Compound & Symmetry & Method & Wave-like tunneling fraction of the lattice thermal conductivity at 300 K from the Boltzmann transport equation with r2SCAN [%] & r2SCAN Boltzmann-transport lattice thermal conductivity anisotropy (highest/lowest direction) at 300 K & Lowest directional κ$_{L}$ at 300 K (r2SCAN, phonon BTE) [W m⁻¹ K⁻¹] & Average frequency-normalised phonon linewidth at 300 K (Boltzmann transport, r2SCAN) [%] & κ$_{l}$,avg at T = 300 K (r²SCAN) [W m⁻¹ K⁻¹] \\
\hline
RbCu2TaTe4 & Ama2 & Boltzmann equation in r²SCAN & 24.71 & 2.96 & 0.16 & 6.98 & 0.31 \\